Computed values

Compound & Symmetry & Case & measured & Functional & Remark & Result \\
\hline
Fe$_4$SmLa$_3$O$_{12}$ & Pm, no. 6 & - & - & r2SCAN+U & without LO-TO splitting & highest zone-center phonon 663 cm-1 \\
M-type TaLuO$_4$ & C2/c, no. 15 & - & - & r2SCAN & - & bulk modulus 174 GPa \\
4H-ZnS & P63mc & - & band gap 3.85 eV (4H) & HSE06 & - & theoretical band gap 3.5 eV \\
Hf$_2$N(110) slab & P4$_2$/mnm, no. 136 & - & - & r2SCAN+rVV10 & - & work function 3.7 eV \\
Ni2MnGe & I4/mmm & - & - & r2SCAN & - & bulk modulus 166 GPa \\
rhombohedral BiAlO3 & R3c & - & - & r2SCAN+rVV10 & - & volume 11 Å³/atom \\
ZnY$_2$S$_4$ & Pnma, no. 62 & - & - & DD-RSH-CAM with spin-orbit coupling & - & theoretical band gap 4.0 eV \\
NiSc$_3$Ge$_3$(20-1) slab & C2/m, no. 12 & ISPIN = 1 & - & r2SCAN & - & surface energy 1.1 J/m2 \\